{"formula": "hydroxylated monoclinic HfO2(-111) surface with terminal and bridging OH densities of 2.3 and 2.3 nm⁻², respectively", "case": "reaction O-H* + WCl5 → O-WCl4* + HCl (first ligand exchange), slab model with a 1.31 nm² lateral cell", "xc": "transition-state theory on HSE06-D3(BJ)//r²SCAN+rVV10", "remark": "r2SCAN+rVV10 missed its lab check on barriers; a higher saddle may lie on the way; other bonds change too", "log10 of the rate constant in s⁻¹ from the adsorbed state at 100 °C": -6.2, "log10 of the rate constant in s⁻¹ from the adsorbed state at 200 °C": -2.1, "log10 of the rate constant in s⁻¹ from the adsorbed state at 300 °C": 0.6, "log10 of the rate constant in s⁻¹ from the adsorbed state at 400 °C": 2.5}
{"formula": "bare GaP(110)", "case": "etch step *GaF2 + HF(g) → *GaF2-F + H (on 1 P), where F is shared with Ga (HF splitting its H-F bond; once the site has reacted with 2 HF), 1.25 nm² cell", "xc": "transition-state theory on rev-vdW-DF2//r²SCAN+rVV10", "remark": "not checked against measurements; a barrierless path may exist", "log10 of the unimolecular rate constant in s⁻¹ at 25 °C, intermediate to transition state": 3.8, "log10 of the unimolecular rate constant in s⁻¹ at 250 °C, intermediate to transition state": 7.5, "log10 of the unimolecular rate constant in s⁻¹ at 600 °C, intermediate to transition state": 9.5}
{"formula": "SiO2(101) (α-cristobalite, 4.9 NH2/nm²)", "case": "band of the torsion of CH3 bonded to N (mixed with the Hf-N stretch of N bonded to two C and Hf; one mode per cell) at the reacting site after the step N-H* + Hf(NEtMe)4 → N-Hf(NEtMe)3* + HNEtMe, computational cell 1.6 nm² in area", "xc": "rev-vdW-DF2", "remark": "such values missed their lab check in r2SCAN+rVV10; one of several forms of this termination; the product may have lower forms", "ω_harm [cm⁻¹]": 293}
{"formula": "bare C54-TiSi2(001)", "case": "N atom (bonded to H, C and Si, and to Si of the surface) of intact adsorbed SiH2(NHtBu)2, coverage 0.64 per nm²", "xc": "PBEsol ΔSCF on r²SCAN+rVV10 geometries", "remark": "its lab check passed, but had no case like this; the thin slab distorts; the surface is metastable, as it has a lower form; at best metastable, as a reacted form is lower", "binding energy of the N 1s photoemission line (zero at the Fermi level, calibrated using one measured line) [eV]": 399.21}
{"formula": "bare MgO(100)", "case": "ligand transfer O* + WOF4 → O-WOF3* + F*, which hands F to a top Mg atom (originally bonded to 5 O), 1.41 nm² cell", "xc": "r²SCAN+rVV10", "ZPE correction to E_ads before reaction [eV]": 0.03, "zero-point vibrational energy correction to the reaction energy, separated reactants to product [eV]": 0.02}
{"formula": "aqueous cleavage of the Si-H bond of SiH2(CH3)-H (a cluster model of hydrogen-rich SiC or SiCO) by HF", "case": "3 extra explicit H2O, [etchant] = 1 M, direct route, no adduct", "xc": "LC-ωPBE-D3(BJ)/SMD//B3LYP-D4", "remark": "this method missed its lab check", "Gibbs free energy of the reactant complex relative to the separated reactants at 25 °C [kJ mol⁻¹]": 25.4, "ΔGTS relative to the free reactants at 25 °C (Si–F formed, Si–H broken, 4 H transferred) [kJ mol⁻¹]": 97.9, "free energy of the product complex with respect to the isolated reactants at 25 °C [kJ mol⁻¹]": -51.2}
{"formula": "short-circuited stack of SrO-terminated SrRuO3(001) bottom electrode, tetragonal P4mm PbTiO3 (001) film and Au(001) top electrode", "case": "17 cation planes thick, ending in TiO2, cubic perovskite SrRuO3 and fcc Au strained to fit the film, abrupt single-domain model, polarized away from the top interface, reached by spontaneous reversal from the opposite polarity, planes counted from the interface that the polarization points away from", "xc": "r²SCAN+rVV10", "remark": "not checked against measurements; the top electrode is strained by up to 5.7%", "LDOS at EF (cation plane 1) [per eV per cation]": 0.019, "LDOS at EF (cation plane 2) [per eV per cation]": 0.0073, "LDOS at EF (cation plane 3) [per eV per cation]": 0.0020, "LDOS at EF (cation plane 4) [per eV per cation]": 0.00044, "LDOS at EF (cation plane 5) [per eV per cation]": 0.00013, "LDOS at EF (cation plane 6) [per eV per cation]": 4.3e-05}
{"formula": "I* on EtCp-precovered Rh(111) (1.9 EtCp/nm²)", "case": "slab area 1.57 × 10⁻¹⁴ cm² per cell", "xc": "r²SCAN+rVV10//rev-vdW-DF2", "remark": "the same calculation in rev-vdW-DF2 missed its lab check on clean surfaces; the slab's lower magnetic state isn't used; the clean surface's cell may differ in width", "change in adsorption energy relative to the clean surface (positive = weaker binding) [eV]": 0.13}
{"formula": "α-Ga2O3 (R-3c) with In on 6.25% of the Ga sites (2.6×10²¹ cm⁻³)", "case": "periodic array of neutral dopants, at the undoped r2SCAN lattice, no spin-orbit coupling", "xc": "r²SCAN", "remark": "not checked against measurements", "root-mean-square matrix element for electron scattering by dopants, multiplied by the cell volume, at wavevector transfer 0.86 Å⁻¹ and 1.91 eV from the band edge [eV Å³]": 20}
{"formula": "zinc blende Ge0.5Si0.5", "sg": "F-43m, no. 216", "case": "interstitial Pt, modeled as ordered, uncharged defects at 1E20/cm³", "xc": "HSE06 (partly with r²SCAN force constants) + T-matrix and Boltzmann transport", "remark": "the same calculation in r2SCAN missed its lab check; may not be converged in the phonon mesh; from a small supercell, whose images affect the defect strongly; the real, disordered material conducts heat much less well; rough, as an atom is too loosely held to be harmonic", "phononic thermal conductivity kph at 200 K [W/m·K]": 38.5, "phononic thermal conductivity kph at 400 K [W/m·K]": 24.9, "phononic thermal conductivity kph at 600 K [W/m·K]": 20.0}
{"formula": "ordered GeSe0.25S0.75", "sg": "P-1, no. 2", "case": "substitutional Si on the S site, ordered-alloy cell, site 2i, Ge coordination number 3, mean interatomic distance to these Ge atoms 2.44 Å", "xc": "r²SCAN+rVV10", "N_unpaired (q = +4)": 0.0, "N_unpaired (q = +2)": 0.0, "N_unpaired (q = 0)": 0.0, "N_unpaired (q = -1)": 1, "N_unpaired (q = -2)": 0.0, "μ_Si in the PAW sphere at defect charge state q = -1 [μ_B]": 0.09}
{"formula": "in-diffusion of F at Ru/Si-terminated CsCl-structured RuSi(110)", "case": "F overlayer of areal density 9.6 nm⁻² (7 atoms per cell), most weakly held atom penetrating from its optimal site on the surface to its optimal site no more than 2.15 Å beneath it, remainder left adsorbed", "xc": "BEEF-vdW + harmonic transition-state theory on rescaled rev-vdW-DF2 geometries and vibrations", "remark": "not checked against measurements; metastable, as a structure with another adatom moved lies lower; the saddle leads to a state with a displaced host atom", "log₁₀(k/s⁻¹) at 200 °C": -29.2, "log₁₀(k/s⁻¹) at 300 °C": -21.9, "log₁₀(k/s⁻¹) at 400 °C": -16.8}
{"formula": "surface reaction cyclo[CH2CH2CHCHCH](ads) → CpH(ads) + H(ads) on Ir(100)", "xc": "rev-vdW-DF2", "dTS(C-H), breaking bond [Å]": 1.43, "magnitude of the TS imaginary frequency with the slab atoms held fixed [cm⁻¹]": 702, "net atomic Bader charges summed over the adsorbate in the transition state [e]": -0.10, "ΔZPE‡ (forward) [eV]": -0.10}
{"formula": "CdTe", "sg": "F-43m, no. 216", "case": "(001)[110] shear loading, all other σij = 0", "xc": "r²SCAN", "ρv² of the slowest elastic wave under 31.5% shear strain [GPa]": -0.1}
{"formula": "the gas-phase abstraction Ta(N(CH3)2)5 + OH → Ta(CH3NCH2)(N(CH3)2)4 + H2O", "xc": "r²SCAN-D4//ωB97X-D3(BJ)", "remark": "the same calculation in ωB97M-V missed its lab check on transition metals' reaction enthalpies", "molar reaction enthalpy ΔrH at T = 298 K [kJ mol⁻¹]": -133.9}
{"formula": "Ga2O3 in the amorphous state", "case": "Ga atom (bonded to 5 O; 3.66 Å from the defect) at an O vacancy holding one H (charge +1; as H on metal; the missing O was bonded to 3 Ga; nearest metals Ga at 2.0 Å, Ga at 2.0 Å, Ga at 2.2 Å, Ga at 3.1 Å and Ga at 3.3 Å)", "xc": "r²SCAN", "remark": "such values missed their lab check; a learned potential made the glass; the sign means little, as η is near 1", "gallium-71 quadrupolar coupling C_Q [MHz]": 18.5, "quadrupolar asymmetry parameter ηQ": 0.94}
{"formula": "ordered In0.25Al0.75As", "sg": "P-43m, no. 215", "case": "substitutional Sc on the In site, ordered alloy, at the chemical-potential limit that minimizes the defect formation energy, μ_Sc = -3.19 eV and μ_In = -0.78 eV referenced to the elements", "xc": "r²SCAN with HSE06 band edges", "remark": "the defect may not keep this charge in a larger cell; not checked against measurements", "E_f(q = -2, EF = E_VBM) [eV]": 6.58}
{"formula": "ordered AlSb0.5As0.5", "sg": "P-4m2, no. 115", "case": "substitutional K on the Al site, alloy with ordered site occupancies", "xc": "DD-RSH-CAM", "remark": "a charge may not be stable", "E_ZPL (electron capture, initial charge 0) [eV]": 0.81, "lattice relaxation energy for electron capture by the 0 charge state [eV]": 0.16, "mean phonon energy ħω for electron capture at q = 0 [meV]": 25, "classical energy barrier to non-radiative electron capture by the defect in charge state 0 [eV]": 0.64, "emission peak energy for radiative electron capture in charge state 0 [eV]": 0.65, "full width at half maximum of the emission band at room temperature for electron capture at charge 0 [eV]": 0.22}
{"formula": "Cd-substituted h-BN monolayer with an adjacent V_N, Cd on the B sublattice, free-standing", "xc": "r²SCAN+rVV10", "remark": "such values missed their lab check", "(+/0) thermodynamic transition level above the valence band edge [eV]": -0.51, "ε(+1/0) − E_vac [eV]": -6.55, "(0/−) thermodynamic transition level above the valence band edge [eV]": 4.26, "ε(0/-1) − E_vac [eV]": -1.78}
{"formula": "corundum (Al2O3)", "case": "O-site vacancy paired with substitutional Zn on the Al site, charge +2, spin 1/2, about C1 symmetry, nucleus: O with 4 Al at 1.86 to 1.98 Å, 5.9 Å from the atom with the most spin", "xc": "r²SCAN on HSE06 geometries", "remark": "in a test radical the isotropic part was over 25% off the all-electron value", "isotropic ¹⁷O hyperfine constant A_iso [MHz]": -6.03, "anisotropic ¹⁷O hyperfine coupling constant b (A∥ = a + 2b) [MHz]": -5.71}
{"formula": "initially clean ZrN(100) after adsorption of 4.8 Br atoms per nm²", "case": "reaction Br(g) → Br(surface), periodic surface cell, 0.84 nm² in area", "xc": "rev-vdW-DF2//r²SCAN+rVV10", "remark": "not checked against measurements", "average reaction energy from zero to this coverage [eV]": -3.84}
{"formula": "a-Si2N2O carrying 1.7 NH2, 3.4 OH and 3.4 NH groups per square nanometre", "case": "Br atom (no bond to the surface; accepting 3 H bonds from N, accepting an H bond from O) of reacted HBr (split into Br (with no bond to the surface) and H (on N)), adsorbed at a surface density of 0.85 × 10¹⁴ per cm²", "xc": "r²SCAN+rVV10", "remark": "one small patch, and a learned potential made the glass; the surface is metastable, as it has a lower form; other products may be lower", "d_min(H···A) for H-bonds accepted from N [Å]": 2.08, "H···A hydrogen-bond length (accepted from O) [Å]": 2.44, "z coordinate relative to the highest non-hydrogen atom of the slab without adsorbate [Å]": 0.3}
{"formula": "wurtzite AlN", "sg": "P63mc, no. 186", "case": "interstitial H paired with substitutional Hf on the Al site, q = 0, point group Cs", "xc": "HSE06 at r²SCAN's lattice", "average distance between the defect H atom and 2 neighboring Al atoms [Å]": 1.816}
{"formula": "reaction Mo((CH3)3CN)2(N(CH3)2)2* → Mo((CH3)3CN)2(CH3NCH2)(N(CH3)2)* + H* on Mo/Si-terminated tetragonal MoSi2(110)", "xc": "harmonic transition-state theory on r²SCAN+rVV10//rev-vdW-DF2", "remark": "the same calculation in rev-vdW-DF2 missed its lab check on barriers", "base-10 logarithm of the forward reaction rate constant in s⁻¹ at 200 °C": 9.5, "base-10 logarithm of the forward reaction rate constant in s⁻¹ at 300 °C": 10.1, "base-10 logarithm of the forward reaction rate constant in s⁻¹ at 400 °C": 10.6, "300 °C reverse rate constant per site at unit coverages, log10(k/s⁻¹)": 9.1, "common logarithm of the reaction probability per molecule striking the surface from the gas at 300 °C": 0.0}